Simulation summary

Crystal  Symmetry  System  Functional  Remark  Result  experiment
tetragonal FeNi2Ti  I4/mmm, #139  -  PET-OMat-S (machine-learned potential)  -  mean atomic volume 12.1 A^3/atom  -
MgCd2Zn4Te7  R3m  +0.75% biaxial strain in the (0001) plane  MACE-MPA-0 (machine-learned potential)  -  energy difference ΔE with respect to the unstrained lattice 0.871 meV atom⁻¹; mean in-plane stress σ_∥ (positive = tensile) 0.566 GPa  -
cubic H6Na3Re  Fm-3m, #225  -  r²SCAN  -  net magnetic moment μ 0.20 μB/atom  -
monoclinic AuCoNa2O4  Pm, #6  pressurized to 2 GPa  DD-r2SCANH  -  theoretical band gap E_g 3.93 eV  -
B2Al3N4P  I-4m2  -  evGW0@r2SCAN  -  theoretical band gap E_g 2.47 eV  -
hexagonal AuNi3Sn2  P6_3/mmc, #194  (0001) biaxial strain, ε = +0.75%  vdW-DF2  -  electronic density of states near the Fermi level (within about 0.4 eV) 0.545 states/eV per atom  -
tetragonal ordered Mg0.5Zn0.5Se  P4/mmm, #123  -  r²SCAN  -  volumetric mass density 5.230 g/cm^3; average nearest-neighbor distance 2.697 Å; lattice parameter along the a axis 3.815 Å; cell parameter along the c axis 5.403 Å; average Zn-site bond length (6 nearest neighbors) 2.699 Å  -
trigonal Al4CuNiRu6  P3m1, #156  -  PET-OMat-S (machine-learned potential)  -  B_0 186 GPa  -
tetragonal NbPt3  I4/mmm, #139  -  r²SCAN  -  electronic density of states near the Fermi level (within about 0.2 eV) 0.484 states/eV per atom; mean Fermi velocity ⟨v_F⟩ 4.881 10⁵ m/s  -
rhombohedral Al4O12Ti2Zr  R-3, #148  +3% uniaxial deformation along [11-20]  GGA-PBEsol  -  harmonic mean of the directional hole effective masses 1.307 m₀; energy difference ΔE with respect to the unstrained lattice 7.814 meV atom⁻¹; uniaxial stress (tension positive) 8.589 GPa  -
Ru2As3Bi  Pm  -  HSE12  -  onset of the high-absorption region (α ≥ 10/μm) 1.516 eV; reflectance at 589 nm 47.21 %; refractive index at a wavelength of 589 nm 4.978; extinction coefficient at 589 nm 1.407; refractive index at a wavelength of 193 nm 1.625; extinction coefficient at 193 nm 3.117  -
tetragonal AlCu8  I4/mmm, #139  -  GGA-PBEsol  -  B_0 161 GPa  -
B1 sodium fluoride  -  -  TASK  -  theoretical band gap E_g 10.35 eV  band gap = 11.6 eV (NaCl structure)
triclinic AgN4NaTa2  P1, #1  -  HSE  -  volumetric mass density 7.472 g/cm^3; average nearest-neighbor distance 2.053 Å; lattice parameter along the a axis 5.822 Å; lattice constant b 5.827 Å; cell parameter along the c axis 11.61 Å  -
trigonal Hf2S5SeSn  P3m1, #156  (0001) biaxial strain, ε = -3%  HSE06+D3  -  theoretical band gap E_g 0.80 eV  -
Li2TlAsS4  I-42m  +1.5% biaxial strain in the (100) plane  TASK  -  m_e* 0.94 m₀  -
monoclinic AgO5PZr  C2/c, #15  -  r²SCAN  doubtful  harmonic mean of the directional hole effective masses 6.576 m₀  -
cubic Cl6CsP  F-43m, #216  -  GGA-PBEsol  -  mean atomic volume 32.6 A^3/atom  -
tetragonal Au6CuPd  I4/mmm, #139  -  GGA-PBEsol  -  volumetric mass density 17.53 g/cm^3; average nearest-neighbor distance 2.772 Å; lattice parameter along the a axis 4.013 Å; cell parameter along the c axis 15.90 Å; average Cu-site bond length (12 nearest neighbors) 2.779 Å  -
tetragonal CCr2La2Si2  I4/mmm, #139  pressurized to 2 GPa  HSE  -  mean atomic volume 17.9 A^3/atom  -
rhombohedral carbon disulfide (CS2)  R-3c, #167  pressurized to 1 GPa  HSE06+D3  -  theoretical band gap E_g 3.78 eV  -
Ag2InF5  Cmcm  -  GW (G0W0 from HSE06)  -  theoretical E_g (direct) 4.698 eV  -
trigonal Br4Cl2Pb3  P-3m1, #164  at the lattice parameters of Sn3Cl2Br4  r2SCAN+rVV10  -  theoretical band gap E_g 2.97 eV  -
Zr2V3Cu  R-3m  -  r²SCAN  -  mean atomic volume 16.2 A^3/atom  -